Calculated properties

formula & symmetry & case & functional & remark & result \\
\hline
Cs4Au7Sn2 & R-3m & r2SCAN structure & HSE06 & - & ballistic conductance per unit area across the (0001) plane 0.188 ×10¹⁵ S/m²; ballistic conductance per unit area across the (10-10) plane 0.120 ×10¹⁵ S/m²; ballistic conductance per unit area across the (11-20) plane 0.117 ×10¹⁵ S/m²; ballistic conductance per unit area across the (10-11) plane 0.124 ×10¹⁵ S/m² \\
gaseous MoCp2F & - & name: bis(cyclopentadienyl)fluoromolybdenum & ωB97X-D3(BJ) & - & zero-point energy E_ZP 4.710 eV \\
monoclinic ZrO2 & - & H atom occupying an O lattice site (H_{O}), Wyckoff position 4e, coordinated by 3 Zr and 1 O at an average distance of 2.21 Å & HSE06 & a charge may not be stable; this method missed its lab check on levels & ZPL energy for hole capture by the 0 charge state 4.91 eV; structural relaxation energy after a defect of charge 0 captures a hole 0.89 eV; average phonon energy ⟨ħω⟩ for hole trapping at a defect of charge 0 69 meV; lower bound on the electron–phonon coupling strength (Huang–Rhys S) for hole capture at defect charge 0 12.9; classical energy barrier for hole capture by multiphonon emission at charge 0 4.54 eV; luminescence peak if a centre of charge 0 captures a hole radiatively 4.02 eV \\
monoclinic (P21/c) HfO2 with Sm on 18.8% of the cation sites and compensating vacancies on 4.69% of the O sites & - & stress-free, one quasi-random Hf26Sm6O61 cell & r2SCAN+rVV10 & - & mean atomic charge of Sm from Bader analysis 2.19 e; mean atomic charge of Hf from Bader analysis 2.71 e; mean atomic charge of O from Bader analysis -1.37 e \\
reactant complex of the gas-phase reaction CH3C(O)OH + Si(CH3)(OSiH3)3 → CH4 + Si(OSiH3)3(OC(O)(CH3)) & - & singlet; second reactant: a molecular model of a methyl; surface modeled: a low-k organosilicate & PW6B95-D3(BJ)//ωB97X-D3(BJ) & not checked against measurements & enthalpy at 298 K with respect to the infinitely separated reactants -28.0 kJ/mol \\
amorphous InGaZnO_x (In/Ga/Zn molar ratio 5/1/6) & - & Zn atom (bonded to 4 O; 3.92 Å from the defect) at an O vacancy holding two H (charge +2; as one H on metal and a hydroxyl; the missing O was bonded to 1 In, 1 Ga and 1 Zn; nearest metals Zn at 1.7 Å, Ga at 2.0 Å, In at 2.8 Å, Zn at 3.3 Å and Zn at 3.3 Å) & HSE06 on r2SCAN geometries & such values missed their lab check; a learned potential made the glass & ⁶⁷Zn quadrupolar coupling constant C_Q 33.2 MHz \\
first transition state in the aqueous cleavage of the Si-Si bond of SiH2(SiH3)-SiH3 (a cluster model of silicon) by F⁻ & - & 3 further explicit waters, etchant at 1 mol/L, associative path; at this point: Si-F forms & B3LYP-D4/C-PCM & - & interatomic distance r(Si-Si) for the bond to the departing group 2.342 Å; imaginary-mode frequency ν_i (magnitude) 96 cm-1; interatomic distance r(Si-F) for the developing bond 2.167 Å; angle θ between the incipient bond and the bond to the leaving group (LG) 79 degrees \\
a-InGaZnO4 obtained at a quenching rate of 270 K ps⁻¹ & - & O atom (bonded to 1 In, 1 Ga and 2 Zn; 3.51 Å from the defect) at an O vacancy (charge 0; the missing O was bonded to 2 In and 2 Zn; nearest metals Zn at 1.7 Å, In at 1.9 Å, In at 2.1 Å, Zn at 2.6 Å and Zn at 3.2 Å) & r2SCAN & not checked against measurements; a learned potential made the glass; with the core hole its sign may differ & O 1s binding energy shift in the initial-state approximation, relative to the O mean in the pristine film 0.04 eV; O 1s binding energy shift in the initial-state approximation, relative to the same atom without the defect 0.01 eV \\